Computed values

compound & space group & theory & result \\
\hline
MgIn4Bi2 & Cmmm & r²SCAN+rVV10 & ⟨q_Bader⟩(Mg) 1.49 e; ⟨q_Bader⟩(In) -0.01 e; ⟨q_Bader⟩(Bi) -0.72 e \\
SrYbI4 & P2/m & r²SCAN+rVV10 & ⟨q_Bader⟩(Sr) 1.53 e; ⟨q_Bader⟩(Yb) 1.49 e; ⟨q_Bader⟩(I) -0.75 e \\
Sc4Pd2AgGa & R-3m & r2SCAN & ⟨q_Bader⟩(Sc) 1.56 e; ⟨q_Bader⟩(Pd) -1.78 e; ⟨q_Bader⟩(Ag) -1.35 e; ⟨q_Bader⟩(Ga) -1.31 e \\
Mg2CuZn & P4/mmm & r2SCAN & ⟨q_Bader⟩(Mg) 1.55 e; ⟨q_Bader⟩(Cu) -1.70 e; ⟨q_Bader⟩(Zn) -1.40 e \\